Q: What does BEEF-vdW on rev-vdW-DF2 geometries give for an ordered monolayer of the silanetriol C12H28O3Si (O-H* + R-Si(OH)3 → O-Si(OH)2R* + H2O, R = dodecyl) on hydroxylated wurtzite ZnO(0001), with 5.6 bridging OH per nm² (coverage 3.7 molecules nm⁻², 2 per surface cell) (remark: not checked against measurements; the polar slab has an unscreened field; the silanes aren't cross-linked; protons moved, so the layer isn't quite the equation's product; includes a rearrangement of the surface)?
A: The reaction energy per molecule (from the uncoated surface and the gas, negative if favourable) is -1.88 eV.